With DFT (r2SCAN), we obtain for 2H-NbS₂ (P6₃/mmc) an energy of formation of -1.2 eV per atom. When NbS2 (phase not stated) is measured, the formation enthalpy is -1.23 eV/atom (298.15 K).